Simulation summary

ordered Mg0.75Zn0.25O (Pm-3m, cubic), Ga_Mg center, 1 in 12 by PBEsol => energy of substitution 4.17 eV
ordered Ge0.5Si2.5N4 (I-4, tetragonal), Sb_Si center (site 2 of 2), 1 in 10 by r2SCAN (remark: doubtful: it includes the strain energy of another functional's geometry) => energy of substitution 6.33 eV
monoclinic NbTe2 (C2/m), In substituting for Nb (site 1 of 2), 1 in 9 by optB88-vdW (remark: doubtful: it includes the strain energy of another functional's geometry) => energy of substitution 1.85 eV
titanium chromium boride TiCrB4 (P6/mmm, hexagonal), Mg_Ti center, 1 in 4 by SevenNet-0 (machine-learned potential) => energy of substitution 2.35 eV
CsCl-type YMg, Ag_Y center, 1 in 16 by LDA (remark: doubtful: it includes the strain energy of another functional's geometry) => energy of substitution 0.48 eV
ordered W0.75Mo0.25Si2 (C2/m, monoclinic), Sn_Si center (site 1 of 3), 1 in 24 by PBE => energy of substitution 2.23 eV
cadmium zinc oxide CdZn5O6 (P3m1, trigonal), Cl_O center (site 4 of 6), 1 in 18 by LDA (remark: doubtful: it includes the strain energy of another functional's geometry) => energy of substitution 2.03 eV
ordered Mo0.5W0.5Se2 (P-6m2, hexagonal), S_Se center (next to 3 W), 1 in 16 by PBE+D3(BJ) => energy of substitution -0.59 eV
scandium magnesium cadmium carbide Sc6MgCdC2 (Fm-3m, cubic), Sn_Mg center, 1 in 4 by PBE (remark: doubtful: it includes the strain energy of another functional's geometry) => energy of substitution -2.84 eV
rubidium zinc arsenide RbZn4As3 (P4/mmm, tetragonal), Sr_Rb center, 1 in 4 by PBEsol => energy of substitution -0.46 eV
Ga3AlO6 (Cm), Sc substituting for Ga (site 3 of 3), 1 in 9 by PBE (remark: doubtful: it includes the strain energy of another functional's geometry) => energy of substitution -3.78 eV
intermetallic TiTaMo6 (P4/mmm, tetragonal), Mg_Ti center, 1 in 4 by MACE-MPA-0 (machine-learned potential) => energy of substitution 1.92 eV